First-principles data

Task: estimate the r2SCAN+rVV10 result for Zr2MgTbNaB5 (R-3m) (remark: 4f moments left out).
Answer: total magnetic moment per atom 0.0 μB per atom

Q: What does r2SCAN+rVV10 give for Al2Ba6Se9 (I4/m)?
A: The total magnetic moment per atom is 0.0 μB per atom.